{"formula": "YHfSb", "sg": "P4/nmm, #129", "xc": "PBEsol", "lowest q = 0 optical phonon frequency ν_opt (minus sign if imaginary) [cm⁻¹]": 87.66}
{"formula": "RbCuMnTe2", "sg": "I-4m2, #119", "case": "uniaxial [001] strain of +2.4%, laterally clamped", "xc": "HSE06", "⟨dNN⟩ [Å]": 2.976, "min. Mn–1NN distance [Å]": 2.750, "longest Mn bond length in the first coordination shell [Å]": 3.120}
{"formula": "Ca2WSeO8", "sg": "P2/c", "case": "+2.25% uniaxial strain along [100]", "xc": "PBEsol", "average volume per atom [Å³/atom]": 12.7}
{"formula": "Ga5P2AsSb2", "sg": "I-4m2, #119", "case": "-3% biaxial strain parallel to (001), zero out-of-plane strain", "xc": "r2SCAN", "electron band mass [m₀]": 0.15}
{"formula": "CdHg2ZnS4", "sg": "P1", "xc": "PBEsol", "computed VBM–CBM gap [eV]": 0.30}
{"formula": "MnFe4Co2Ni", "sg": "I4/mmm, #139", "xc": "r2SCAN", "remark": "without LO-TO splitting", "highest phonon wavenumber at q = 0 (without LO–TO splitting) [cm⁻¹]": 334}
{"formula": "Sr3Ru2O7", "sg": "I4/mmm, #139", "case": "biaxially strained by -1.6% in the (001) plane", "xc": "r2SCAN", "net magnetic moment μ [μB per atom]": 0.34}
{"formula": "MgGe2O5", "sg": "Cmcm, #63", "xc": "rigid-ion Morse (force field)", "G_VRH [GPa]": 87.59, "isotropic Young's modulus in the Voigt–Reuss–Hill (VRH) scheme [GPa]": 226.4, "isotropic Poisson ratio (VRH)": 0.292, "polycrystalline longitudinal sound velocity [km/s]": 7.874, "transverse acoustic velocity vT in polycrystalline form [km/s]": 4.266, "θD from elastic constants [K]": 641.9}